crystal & symmetry & case & method & remark & result \\
\hline
MgPdPt$_2$O$_6$ & Cmmm & erbium substituting for palladium, atomic chemical potentials pinned by the products of host decomposition & r²SCAN with HSE06 band edges & further charges may be stable & E$_{form}$ (E$_F$ at midgap) 3.39 eV \\
Sr2BiV3O11 & P-1 & Sr on Bi's site, in the growth that favours it most & r²SCAN with HSE06 band edges & - & E$_{form}$ (E$_F$ at midgap) 0.48 eV \\
strontium calcium iridium oxide SrCa$_3$IrO$_6$ & C2 & (010)-oriented surface, top layer 2 Sr, then 2 O, from the bulk band edges & HSE06 & - & IP 3.01 eV \\
bixbyite In2O3 & Ia-3 & Ga on In's site next to a vacancy of In & HSE06 & Ga_In–v_In(+2) can rearrange into a lower defect; the host may rearrange around Ga_In–v_In(+2); v_In(+2) can rearrange into a lower defect; the host may rearrange around v_In(+2) & complex binding energy for Ga$_{\mathrm{In}}^{0}$ + V$_{\mathrm{In}}^{+2}$ -> (Ga$_{\mathrm{In}}$–V$_{\mathrm{In}}$)$^{+2}$ (isolated defects minus complex) 0.41 eV \\
lanthanum nickel oxide La$_2$Ni$_2$O$_5$ & C2/c & neutral lanthanum vacancy (V$_{\mathrm{La}}$), under lanthanum-rich conditions & r²SCAN+U & - & defect formation enthalpy ΔH$_f$ 10.42 eV \\
ErMn4Al8 & I4/mmm & (101) surface, ending in half a plane of Al over ErMn2Al2 & r2SCAN & - & WF 4.01 eV \\
yttrium bismuth scandium oxide YBi$_2$ScO$_6$ & R3 & (11-20)-oriented surface, top layer O, then O, O and YBi$_2$Sc, from the bulk band edges & r2SCAN & - & electron affinity 2.72 eV \\
CuAsO$_4$ & C2/m & - & r²SCAN+rVV10 & - & electron affinity E$_{EA}$ of the free-standing monolayer 7.39 eV; vertical distance between the top and bottom atoms of a layer 2.27 Å; bulk interlayer spacing 3.91 Å; shortest interatomic distance between layers 2.86 Å \\
nickel iron oxide NiFe$_5$O$_8$ & R-3m & (01-12)-oriented surface, top layer Fe$_2$O$_4$, then Fe and, on the other side, top layer Fe, then NiFeO$_4$ & r2SCAN & - & mean surface excess energy per unit area 1.33 J m⁻²; azimuthally averaged mean surface stress (tensile > 0) 0.6 N/m \\
CuGePS & R3m & germanium-on-copper antisite defect (Ge$_{\mathrm{Cu}}$), at the defect's most favorable μ limit & r²SCAN with HSE06 band edges & further charges may be stable & E$_{form}$ (E$_F$ at midgap) 1.94 eV \\
strontium zirconium oxide Sr$_6$ZrO$_8$ & Fm-3m & chlorine substituting for oxygen (Cl$_{\mathrm{O}}$), 24e site at (0.21, 0, 0), most favorable growth conditions for the defect & r²SCAN with HSE06 band edges & further charges may be stable & defect formation energy at the valence band maximum (q = +1) -3.22 eV; defect formation energy at the valence band maximum (q = 0) 1.57 eV \\
YVO$_4$ (yttrium vanadate) & Cmcm & oxygen interstitial (O$_{\mathrm{i}}$) & r²SCAN with HSE06 band edges & - & ZPL energy for hole capture by the -1 charge state 2.84 eV; relaxation energy E$_{rel}$ (hole capture, initial charge -1) 2.43 eV \\